HSEsol+SOC predicts that BaAl2S4 (barium thioaluminate) (space group I422) (remark: doubtful) has a hole mass (harmonic mean over directions) of 0.859 m_e.

DFT-r2SCAN gives ZnHgS2 (space group Cm) a hole mass (harmonic mean over directions) of 0.270 m_e.

mBEEF gives YSrSe2F (space group P4/nmm) (remark: doubtful) a hole mass (harmonic mean over directions) of 1.258 m_e.

HSE06+D3(BJ) predicts that In4SeS7 (space group Cm) (remark: doubtful) has a hole mass (harmonic mean over directions) of 0.588 m_e.

r2SCAN+rVV10 predicts that a 2D sheet of Pb2CaO2Cl2 (space group C2/m) (1 layer) has a hole mass (harmonic mean over directions) of 5.521 m_e.

DFT-r2SCAN predicts that Be4Sn4P6BiSb (space group P1) has a hole mass (harmonic mean over directions) of 0.167 m_e and an energy of mixing from Be2Sn2P3Sb and Be2Sn2P3Bi in the C2 structure of 0.570 meV/atom.

DFT-r2SCAN predicts that Au2Cu2AlIn3Te8 (space group C2) has a hole mass (harmonic mean over directions) of 0.092 m_e and an energy of mixing from AuCuIn2Te4 and AuCuAl2Te4 in the I-4 structure of 5.571 meV/atom.

DFT (LDA) predicts that Ga3AlS6 (space group Cm) has a hole mass (harmonic mean over directions) of 0.681 m_e.

rSCAN predicts that AlCuSTe (space group Cc) has a hole mass (harmonic mean over directions) of 0.443 m_e.

DFT (LDA) gives BaPbZr2O6 (space group R3) a hole mass (harmonic mean over directions) of 1.391 m_e.

GLLB-SC gives Ga4SeSTe4 (space group Cm) a hole mass (harmonic mean over directions) of 0.364 m_e.

DFT-PBEsol gives SnZrS3 (space group Pnma) a hole mass (harmonic mean over directions) of 0.636 m_e.

DFT-r2SCAN predicts that Al4GaAs5 (space group I-4m2) has a hole mass (harmonic mean over directions) of 0.241 m_e.

DFT-r2SCAN predicts that SnZn2Se4 (space group P-42m) has a hole mass (harmonic mean over directions) of 0.330 m_e and a median energy of the optical transitions of 5.159 eV.

TASK gives LiNaRb2Te2 (space group P-4m2) (remark: doubtful) a hole mass (harmonic mean over directions) of 1.158 m_e.

PBEsol+D3(BJ) gives Sn3GeSSe7 (space group Cm) a hole mass (harmonic mean over directions) of 0.388 m_e.

mBJ gives Sc4SiGeO10 (space group I-4m2) a hole mass (harmonic mean over directions) of 2.411 m_e.

TM predicts that Au3AgCa2Ge2S4Se4 (space group P2) has a hole mass (harmonic mean over directions) of 0.645 m_e.

r2SCAN+D3(BJ) gives In2Te5 (diindium pentatelluride) (space group Cmc21) (remark: doubtful) a hole mass (harmonic mean over directions) of 0.380 m_e.

DFT (LDA) gives Ga3In3STe5 (space group Cm) a hole mass (harmonic mean over directions) of 0.250 m_e.

DFT-r2SCAN predicts that AgCs5O2Te (space group P4/mmm) (remark: doubtful) has a hole mass (harmonic mean over directions) of 1.756 m_e.

vdW-DF-C09 predicts that Cd2Li2KCsO4 (space group Cm) (remark: doubtful) has a hole mass (harmonic mean over directions) of 2.133 m_e.

DFT-r2SCAN gives CaLaCuTe3 (space group P21/m) (remark: doubtful) a hole mass (harmonic mean over directions) of 0.649 m_e.

DFT-PBEsol gives Zn3Mg2S4Se (space group I-4m2) (remark: doubtful) a hole mass (harmonic mean over directions) of 0.467 m_e.